First-principles data

InS in Pnma / RPBE (remark: doubtful: it includes the strain energy of another functional's geometry) / energy relative to the Pnnm structure 122.3 meV/atom
hexagonal iron ditelluride in P6$_{3}$/mmc, #194 / revPBE (remark: doubtful: it includes the strain energy of another functional's geometry) / energy relative to the Pnnm structure 135.4 meV/atom
tetragonal AgAs$_{2}$ in I4/mcm, #140 / MACE-MPA-0 (machine-learned potential) / energy relative to the Pnnm structure 140.0 meV/atom